Simulation summary

bare cubic TaN(100), distorted, surface Ta atom (bonded to H and 5 N; 0.5 Å below the adsorbate-free surface's top heavy atom) beside reacted SiHMe3 (split into C3H9Si (on N) and H (on Ta)), coverage 0.65 per nm² by PBEsol ΔSCF on r2SCAN+rVV10 geometries (remark: its lab check passed, but had no case like this; the thin slab distorts; the surface is metastable, as it has a lower form; the slab is probably too thin, so it may be 0.4 eV off; other products may be lower) → Ta 4f7/2 CLS relative to the substrate component -0.48 eV